Calculated properties

Within DD-r²SCANH, substitutional antimony on the magnesium site in BaMgSiS4 in P21/m (substituted fraction x = 1/4) (remark: doubtful) is found to have a calculated largest energy gap near the Fermi level of 2.190 eV.